Computed values

[GFN1-xTB (tight binding)] InAlPAs (P3m1), -1.5% uniaxial strain along [1-100]: energy relative to the unstrained cell = 0.699 meV/atom, uniaxial stress, positive in tension = -0.677 GPa
[DFT-r2SCAN] trigonal Ga2In2S3Se (P3m1), at 4.5 GPa: calculated smallest direct gap = 1.489 eV
[DFT-HSE06] orthorhombic GaNb (Cmcm): calculated band gap = 0.0 eV
[DFT (LDA)] trigonal Al3Cu2Ta3 (P3m1): density of states within about 0.2 eV of the Fermi level = 0.440 states/eV per atom